Simulation summary

1. (11-20)-oriented BaZn2Al surface (space group R-3m), 4.4 Å thick: HSE12s (remark: doubtful: it includes the strain energy of another functional's geometry) E_surf 0.64 J/m²
2. (11-20)-oriented In2TeSe surface (space group R-3m), 6.4 Å thick: PBEsol calculated Eg 0.00 eV
3. HfPtGe (space group Pnma), (001) surface, 19.1 Å film: PET-OMAD-S (machine-learned potential) E_surf 2.09 J/m²
4. Zr5Si3 (space group Fmmm), Hf substituting for Zr (14-fold site), 1 in 20: TM (remark: doubtful: it includes the strain energy of another functional's geometry) energy of substitution 0.14 eV
5. In4GeS3 (space group Pmmn), (100) surface, 5.5 Å film: r2SCAN+SOC (remark: doubtful: it includes the strain energy of another functional's geometry) E_surf 0.26 J/m²
6. Mg2ZnS2Se (space group Cmc2_1), Ga_Zn center, 1 of 8 replaced: r2SCAN+D4 (remark: doubtful: it includes the strain energy of another functional's geometry) energy of substitution 1.74 eV
7. ScIn2AlN4 (space group P2/m): B1WC calculated largest spacing between adjacent energy levels near the Fermi level 2.029 eV, calculated ε(lowest unoccupied) − ε(highest occupied) 2.029 eV
8. (101)-oriented NiFe surface (space group I4_1/amd), 12.5 Å thick: r²SCAN average DOS within approximately ±0.2 eV of the Fermi level 0.910 states/eV per atom, spin polarization near the Fermi level -68.22 %, maximum local spin moment 3.119 μB
9. (100)-oriented ZrPd2Cu surface (space group Pmmn), 9.1 Å thick: HSE06 (remark: doubtful: it includes the strain energy of another functional's geometry) E_surf 1.62 J/m²
10. (100)-oriented BaRuIrGe2 surface (space group I-4m2), 17.1 Å thick: PBEsol work function 3.84 eV
11. WP2 (tungsten diphosphide) (space group Cmc2_1), Bi_W center, 1 of 12 replaced: HSE06 energy of substitution 5.77 eV
12. ScGa3Al2N6 (space group P-4m2), Va_N^{×} center (site 2 of 3), supercell of 48 atoms: r2SCAN+rVV10 (remark: doubtful: the moment doesn't fit the electron count, so bands are partly filled on this k-mesh) calculated largest spacing between adjacent energy levels near the Fermi level 1.917 eV, calculated ε(lowest unoccupied) − ε(highest occupied) 0.000 eV
13. SiCO4 (space group P1): WC (remark: doubtful) directional harmonic mean hole mass ⟨1/mh*⟩⁻¹ 3.640 m_e
14. Y3IrPtAgIn3 (space group P3), Ni_Pt center, 1 of 6 replaced: LDA average DOS within approximately ±0.4 eV of the Fermi level 0.565 states/eV per atom
15. YScInAl (space group P4mm), Hg_In center, 1 of 8 replaced: optB88-vdW average DOS within approximately ±0.4 eV of the Fermi level 0.654 states/eV per atom
16. CoNiCu2 (space group R-3m): HISS (remark: doubtful: the cells may be in different spin or electronic states, so their differences needn't come from the stated change) average DOS within approximately ±0.2 eV of the Fermi level 0.233 states/eV per atom, spin polarization near the Fermi level -18.07 %, maximum local spin moment 2.084 μB
17. (11-20)-oriented MgLu2TiO6 surface (space group R-3), 10.9 Å thick: PBEsol ionization potential 6.11 eV
18. Mg2Cd3STe4 (space group Cm), (010) surface, 9.0 Å film: HISS+SOC calculated minimum direct band gap 2.826 eV
19. HfZrS3Se (space group C2/m), two-dimensional crystal, 2L: r2SCAN+D3(BJ) conduction band minimum below the vacuum level 5.22 eV
20. (110)-oriented CsCl-type CaHg surface, 13.1 Å thick: PBEsol E_surf 0.66 J/m²
21. Fr2MoCl6 (space group Fm-3m), neutral Cl vacancy, 36-atom cell, from the pure elements: r²SCAN (remark: doubtful: the cells may differ in a second way, such as a distortion that only some of them made, so their differences needn't come from the stated change) defect formation enthalpy ΔHf 1.65 eV
22. IrPtCo6Ni2 (space group Pm): PBEsol E_mix (ref. IrCo3Ni and PtCo3Ni, both R3m) 5.809 meV/atom, Poisson's ratio νH in the Hill approximation 0.287, longitudinal wave velocity of the polycrystalline aggregate 5.820 km/s, shear sound speed (polycrystalline) 3.183 km/s, Debye temperature from elastic constants 467.4 K
23. MgIn7 (space group Fm-3m): AM05 (remark: doubtful) average DOS within approximately ±0.4 eV of the Fermi level 0.516 states/eV per atom
24. InGaAl2N4 (space group I-42m), Va_Ga^{×} center, supercell of 32 atoms: r²SCAN net spin magnetization integrated over the cell 3 μB, maximum local spin moment 0.557 μB